First-principles data

Al2SbAs (P-4m2), interstitial Ti, an ordered alloy, with the pure elements as reservoirs by rev-vdW-DF2 with HSE06 band edges (remark: a lower state may be missing; not checked against measurements) -> formation energy for EF in the middle of the band gap 1.02 eV, most stable charge state with the Fermi level at midgap 1 e
yttrium aluminum garnet (YAG), Ag interstitial defect (Ag_{i}), chemical potentials referenced to the elemental phases by r2SCAN with HSE06 band edges (remark: a lower state may be missing; not checked against measurements) -> formation energy for EF in the middle of the band gap 5.74 eV, most stable charge state with the Fermi level at midgap 1 e
ordered inverse spinel zinc orthostannate (P4122), Ru on the Sn site (Ru_{Sn}), chemical potentials referenced to the elemental phases by HSE06 hybrid DFT (remark: a hybrid suits this metal reservoir poorly; not checked against measurements) -> formation energy for EF in the middle of the band gap 1.97 eV, most stable charge state with the Fermi level at midgap 1 e, defect formation energy ΔHD,q (q = +1, EF = EV) 0.32 eV, defect formation energy ΔHD,q (q = 0, EF = EV) 2.04 eV, defect formation energy ΔHD,q (q = -1, EF = EV) 5.11 eV
C-type dysprosium oxide, Si interstitial defect (Si_{i}), chemical potentials referenced to the elemental phases by r2SCAN with HSE06 band edges (remark: a lower state may be missing; an unsure finite-size correction; the guest's 4f shell is frozen; not checked against measurements) -> formation energy for EF in the middle of the band gap 0.15 eV
luzonite Ga3AlAs4 (P-43m), Er on the Ga site (Er_{Ga}), atomically ordered alloy, each species in equilibrium with its pure elemental phase by rev-vdW-DF2 with HSE06 band edges (remark: the guest's 4f shell is frozen; not checked against measurements) -> formation energy for EF in the middle of the band gap -0.10 eV, most stable charge state with the Fermi level at midgap 0.00 e
ZrSiO4 (I41/amd), Hf on Si's site, with the pure elements as reservoirs by HSE06 hybrid DFT (remark: a hybrid suits this metal reservoir poorly; not checked against measurements) -> formation energy for EF in the middle of the band gap 0.78 eV, most stable charge state with the Fermi level at midgap 0.00 e, defect formation energy ΔHD,q (q = 0, EF = EV) 0.78 eV
MgZnO2 (Pmc21), Pb on Mg's site, an ordered alloy, with the pure elements as reservoirs by r2SCAN with HSE06 band edges (remark: not checked against measurements) -> formation energy for EF in the middle of the band gap 4.50 eV, most stable charge state with the Fermi level at midgap 1 e
macedonite (lead titanate), Pd on the Ti site (Pd_{Ti}), chemical potentials referenced to the elemental phases by rev-vdW-DF2 with HSE06 band edges (remark: not checked against measurements) -> formation energy for EF in the middle of the band gap 8.63 eV, most stable charge state with the Fermi level at midgap -2 e
Bi3SbTe6 (R-3m), Na interstitial defect (Na_{i}), atomically ordered alloy, each species in equilibrium with its pure elemental phase by r2SCAN+rVV10 with HSE06 band edges (remark: a lower state may be missing; not checked against measurements) -> formation energy for EF in the middle of the band gap -1.18 eV, most stable charge state with the Fermi level at midgap 1 e
Si2CN4 (Aea2), Mo on Si's site, with the pure elements as reservoirs by HSE06 hybrid DFT (remark: a hybrid suits this metal reservoir poorly; not checked against measurements) -> formation energy for EF in the middle of the band gap 4.06 eV, most stable charge state with the Fermi level at midgap 0.00 e, defect formation energy ΔHD,q (q = +2, EF = EV) 1.25 eV, defect formation energy ΔHD,q (q = +1, EF = EV) 2.05 eV, defect formation energy ΔHD,q (q = 0, EF = EV) 4.06 eV, defect formation energy ΔHD,q (q = -1, EF = EV) 7.79 eV
magnesium zinc selenide MgZnSe2 (P-4m2), Ru interstitial defect (Ru_{i}), atomically ordered alloy, each species in equilibrium with its pure elemental phase by rev-vdW-DF2 with HSE06 band edges (remark: a lower state may be missing; not checked against measurements) -> formation energy for EF in the middle of the band gap 3.41 eV, most stable charge state with the Fermi level at midgap 1 e
cubic scandium oxide, Pb on the Sc site (Pb_{Sc}), at the 8a Wyckoff position, CN = 6 (O), d_avg = 2.12 Å, Δμi = 0 for all exchanged species, referenced to the pure elements by r2SCAN with HSE06 band edges (remark: not checked against measurements) -> formation energy for EF in the middle of the band gap 8.13 eV, most stable charge state with the Fermi level at midgap 1 e
lead zirconate titanate 50/50 (R3m, rhombohedral), lead-site erbium, at the 3a Wyckoff position, CN = 9 (O), d_avg = 2.77 Å, Δμ_i = 0 for all exchanged species, referenced to the pure elements by r2SCAN with HSE06 band edges (remark: the guest's 4f shell is frozen; not checked against measurements) -> formation energy for EF in the middle of the band gap -5.31 eV, most stable charge state with the Fermi level at midgap 1 e
As2Se3 (C2/m), Ba on As's site, on the 4i site with 6 Se neighbours at a mean 2.68 Å, with the pure elements as reservoirs by rev-vdW-DF2 with HSE06 band edges (remark: not converged with the cell's size; not checked against measurements) -> formation energy for EF in the middle of the band gap -2.68 eV, most stable charge state with the Fermi level at midgap -1 e
gallium aluminum phosphide GaAl3P4 (P-43m), Ni interstitial defect (Ni_{i}), atomically ordered alloy, each species in equilibrium with its pure elemental phase by r2SCAN with HSE06 band edges (remark: a lower state may be missing; not checked against measurements) -> formation energy for EF in the middle of the band gap 1.06 eV, most stable charge state with the Fermi level at midgap 0.00 e
indium aluminum arsenide In3AlAs4 (P-43m), Pb on the In site (Pb_{In}), atomically ordered alloy, each species in equilibrium with its pure elemental phase by HSE06 hybrid DFT (remark: not checked against measurements) -> formation energy for EF in the middle of the band gap 1.02 eV, most stable charge state with the Fermi level at midgap 1 e, defect formation energy ΔHD,q (q = +1, EF = EV) 0.51 eV